NbV3O8 (Cmmm, no. 65) was studied in MACE-MPA-0 (machine-learned potential), where its mean atomic volume equals 11.0 A^3/atom.